First-principles data

MACE-MPA-0+D3(BJ) (machine-learned potential) run on RbAg2Cl3 (space group Immm) finished: formation energy per atom = -1.09 eV atom⁻¹
r2SCAN run on TiTa2NbC4 (space group P4mm), Mo substituting for Ta (site 1 of 2), 1 in 8 finished: unit-cell edge length a = 3.138 angstrom, c lattice constant = 8.842 angstrom, average nearest-neighbor distance at the 6-coordinate dopant site = 2.224 angstrom, relative variation of the volume per atom = -0.472 %
r2SCAN run on Y3PtAu2In3 (space group P-62m), (10-10) facet, film thickness 13.3 Å finished: calculated E_gap = 0.00 eV
PET-OMAD-S+D3(BJ) (machine-learned potential) run on NaLiAl2Se4 (space group I-4) (remark: doubtful: it relaxed to a cell whose proportions differ from the given one's by over 8%) finished: formation energy per atom = -0.97 eV atom⁻¹
r2SCAN run on CuAsSe (space group Pnma), (100) facet, film thickness 11.6 Å finished: work function = 4.41 eV
SG4 run on NbSiSb (space group P4/nmm) finished: calculated E_gap = 0.00 eV
PBEsol run on NbRu2Al (space group P4/mmm) finished: electronic density of states near the Fermi level (within about 0.2 eV) = 0.315 states/eV per atom, mean Fermi velocity ⟨vF⟩ = 4.525 10⁵ m/s
r²SCAN-L run on AuSn4Sb3 (space group Pmn21), In substituting for Sn (site 1 of 3), 1 in 16 finished: electronic density of states near the Fermi level (within about 0.4 eV) = 0.237 states/eV per atom
r2SCAN run on PNO (space group Cc), F replacing O, substituted fraction x = 1/12 (remark: doubtful: the result may have an error that comes from the set-up or the analysis) finished: average nearest-neighbor distance at the 2-coordinate dopant site = 1.957 angstrom
r2SCAN run on Sc5ZrN6 (space group C2/m), O replacing N (site 2 of 2), substituted fraction x = 1/18 finished: electronic density of states near the Fermi level (within about 0.4 eV) = 0.163 states/eV per atom
PBEsol run on Mg2Ga (space group P63/mmc), In substituting for Mg, 1 in 36 (remark: doubtful) finished: substitution energy E_sub = -0.15 eV
r2SCAN run on NbRhPtPd (space group I-4m2), neutral Nb antisite on the Pd site, supercell size: 32 atoms finished: avg. 1NN radial relaxation around the defect (+ outward, − inward) = 0.002 angstrom, greatest distance moved by any host atom = 0.064 angstrom
vdW-DF-cx run on Ti4C (space group R-3m), (10-11) facet, film thickness 7.7 Å finished: work function = 2.62 eV
HSE06 run on Ba2CaTaO6 (space group C2/m), neutral Ba vacancy, 30-atom cell finished: electronic density of states near the Fermi level (within about 0.4 eV) = 0.600 states/eV per atom
r²SCAN+SOC run on Hf3Nb3Pd4Al6 (space group Amm2) (remark: doubtful: it includes the strain energy of another functional's geometry) finished: energy of mixing ΔE_mix (reference states: Hf3Pd2Al3 and Nb3Pd2Al3, both in space group P-62m) = 15.97 meV/atom
LDA+U run on zircon gadolinium vanadate finished: largest atomic spin magnetic moment = 6.859 μ_B
SevenNet-0 (machine-learned potential) run on Sr2CuAu3Sn4 (space group P1) finished: bulk elastic modulus = 55 GPa
BEEF-vdW run on MgPt2Zn2Ga2 (space group R-3m), (11-20) facet, film thickness 10.8 Å finished: electronic density of states near the Fermi level (within about 0.2 eV) = 0.393 states/eV per atom
r²SCAN+D3(BJ)-ATM+SOC run on InSbSTe2 (space group Pm), sheet, 1 layer (remark: doubtful) finished: ionization energy = 5.51 eV
PBE0 run on Na4MoN2O2 (space group P-1), Cl replacing O (4-fold site), substituted fraction x = 1/8 finished: calculated largest gap near EF = 2.317 eV, calculated highest occupied to lowest unoccupied eigenvalue gap = 2.317 eV, total magnetic moment per cell = 1 μ_B
HSE06 run on Zr2Pd3NiAl2 (space group P3m1), (11-20) facet, film thickness 10.5 Å (remark: doubtful: it includes the strain energy of another functional's geometry) finished: γ_surf = 1.88 J/m^2
OFR2 run on BaMgO2 (space group P4/nmm), (100) surface, 9.8 Å film finished: γ_surf = 1.01 J/m^2
SevenNet-0 (machine-learned potential) run on Hf4TiCN4 (space group I4/m), neutral N vacancy, 30-atom cell, from the pure elements finished: formation enthalpy = 3.42 eV
r2SCAN run on VW (space group P4/nmm), (100) surface, 9.2 Å film finished: average nearest-neighbor distance ⟨dNN⟩ = 2.559 angstrom, extent of the slab's atomic coordinates along the surface normal = 7.473 angstrom, closest atom–atom distance = 2.470 angstrom
BEEF-vdW run on Sb2AsS2 (space group C2/m), Al substituting for S (3-fold site), 5% Al finished: electronic density of states near the Fermi level (within about 0.4 eV) = 0.143 states/eV per atom
BEEF-vdW run on Ca2CuO3 (dicalcium cuprate) (space group Immm), La replacing Ca, substituted fraction x = 1/10 finished: electronic density of states near the Fermi level (within about 0.4 eV) = 0.180 states/eV per atom
HSE12s run on ScSe (scandium monoselenide) (space group P63/mmc), I replacing Se (site 1 of 2), substituted fraction x = 1/16 finished: electronic density of states near the Fermi level (within about 0.4 eV) = 0.416 states/eV per atom
PBEsol run on Mg2Si (magnesium silicide) (space group P-62m), (10-10) facet, film thickness 18.2 Å finished: γ_surf = 0.96 J/m^2
HSE06+D3 run on ordered SnSe1.5Te0.5 (space group Pm), ultrathin sheet, 1L finished: calculated minimum direct band gap = 0.723 eV
LDA run on PtAl4Si (space group P4/mmm), neutral Pt monovacancy, 24-site supercell, all Δμ = 0 relative to the elemental phases (remark: doubtful: it includes the strain energy of another functional's geometry) finished: formation enthalpy = 4.72 eV
r2SCAN run on Sr2YCu3O6 (space group P4/mmm), (101) facet, film thickness 10.7 Å (remark: doubtful) finished: electronic density of states near the Fermi level (within about 0.2 eV) = 0.266 states/eV per atom
PBEsol run on ordered BaSe0.5Te0.5 (space group R-3m), Sb replacing Te, substituted fraction x = 1/7 finished: total magnetic moment per cell = 1 μ_B, largest atomic spin magnetic moment = 0.514 μ_B